Calculated properties

We ran vdW-DF-cx on RuBaN3 [C2/m] and found that its energy relative to the Pmc21 phase is 39.54 meV atom⁻¹.
When Co3MnLa2P4 [P-4m2] is calculated with r²SCAN, the density of states N(E) averaged over approximately EF ± 0.2 eV is 0.488 states/eV per atom, the modulus of rigidity (Hill average) is 86.35 GPa, the Young's modulus (Voigt–Reuss–Hill average) is 215.6 GPa, the C11 is 276.6 GPa, the C12 is 89.97 GPa and the C13 is 95.57 GPa.
When Zn2Si2PSb2As [P1] (P1 order with 67% unlike pairs) is calculated with r²SCAN, the total energy with respect to the C2-ordered phase is -26.32 meV atom⁻¹.
We ran r²SCAN on MoTiN2 [P-3m1] and found that its D_calc is 7.253 g/cm³, its mean NN distance is 2.138 Å, its lattice constant a is 2.863 Å, its cell parameter along the c axis is 5.542 Å and its ⟨dNN⟩ (Ti site, 6-fold coordination) is 2.118 Å.
We ran r²SCAN on Hg3Ta [P-6m2] (in the unit cell of TaAu3) and found that its density of states N(E) averaged over approximately EF ± 0.2 eV is 0.468 states/eV per atom, its Fermi velocity averaged over the Fermi surface is 5.437 10⁵ m/s, its modulus of rigidity (Hill average) is 56.50 GPa, its Young's modulus (Voigt–Reuss–Hill average) is 156.2 GPa, its C11 is 292.1 GPa and its C12 is 201.6 GPa.
When SrPd2Si2 [P4/nmm] is calculated with HSE, the atomic volume is 18.5 Å³ per atom.
When Al3Ga2In2As7 [R3m] is calculated with PET-OMat-S (machine-learned potential), the lowest zone-centre optic mode frequency (negative when imaginary) is 29.34 cm^-1.
When vacancy-ordered double perovskite Cs2PtCl6 [Fm-3m] (-0.8% uniaxial strain along [110]) is calculated with HSE (remark: doubtful), the hole effective mass mh* harmonically averaged over directions is 3.735 m₀.
When GaCuNi2 [P4/mmm] is calculated with PET-OMat-S (machine-learned potential), the C44 is 105.2 GPa, the VRH Poisson's ratio is 0.309, the longitudinal sound speed in the polycrystalline material is 5.438 km/s, the speed of sound (shear waves, polycrystal) is 2.857 km/s and the θD from elastic constants is 419.0 K.
When Pd8Te [I4/mmm] (uniaxial ε_[110] = +2.25%, ε⊥ = 0) is calculated with BEEF-vdW, the computed band gap is 0.00 eV.
When CuBSSe [Cc] (-0.8% biaxial strain in the (100) plane) is calculated with GGA-PBEsol, the effective mass of electrons is 0.42 m₀.
We ran GGA-PBEsol on Pd3Rh2Fe2 [R3m] and found that its D_calc is 11.19 g/cm³, its mean NN distance is 2.583 Å, its lattice constant a is 2.684 Å, its cell parameter along the c axis is 45.43 Å and its ⟨dNN⟩ (Rh site, 12-fold coordination) is 2.672 Å.
When GaScO3 [P63/mmc] (in the unit cell of ScInO3) is calculated with r²SCAN, the effective mass of electrons is 0.27 m₀.
We ran GGA-PBEsol on SrRh2SiGe [I4mm] and found that its B0 is 102 GPa.
We ran HSE on ZnCdMgSe2S [P1] and found that its atomic volume is 24.8 Å³ per atom.
We ran r²SCAN on PtCoMn2 [P4/mmm] (remark: doubtful) and found that its Fermi velocity averaged over the Fermi surface is 2.937 10⁵ m/s.
When Pb6Ir7Y4 [Im-3m] (uniaxial ε_[001] = +1%, ε⊥ = 0) is calculated with PET-MAD-S 1.6 (machine-learned potential), the strain-induced change in total energy is 1.297 meV atom⁻¹ and the σ_uniaxial (tensile > 0) is 2.050 GPa.
We ran optB86b-vdW on Rh2RuHf3 [P4/mmm] and found that its atomic volume is 17.0 Å³ per atom.
When TaNb2WC4 [R-3m] (R-3m order with 20% unlike pairs) is calculated with GGA-PBEsol, the atomic volume is 10.8 Å³ per atom.
We ran DD-RSH-CAM on ordered In0.5Al0.5As [P3m1] (under biaxial strain of -3% in the (11-20) plane, other dimensions fixed) and found that its computed minimum direct band gap is 1.677 eV.
When NiErSb [F-43m] (in the unit cell of ErNiBi) is calculated with r²SCAN, the C12 is 29.59 GPa, the C44 is 44.28 GPa, the maximum atom-resolved spin moment is 2.929 μB, the VRH Poisson's ratio is 0.213, the longitudinal sound speed in the polycrystalline material is 4.017 km/s and the speed of sound (shear waves, polycrystal) is 2.425 km/s.
We ran r²SCAN on FeTlH6 [R-3] (remark: not the ground state) and found that its D_calc is 5.770 g/cm³, its mean NN distance is 1.660 Å, its lattice constant a is 4.692 Å, its cell parameter along the c axis is 12.06 Å and its ⟨dNN⟩ (H site, 2-fold coordination) is 1.823 Å.
When TaB2 [R-3m] is calculated with OFR2, the density of states N(E) averaged over approximately EF ± 0.2 eV is 0.107 states/eV per atom.
When MgBaTe2 [P4/mmm] is calculated with r²SCAN, the formation energy is -1.29 eV atom⁻¹.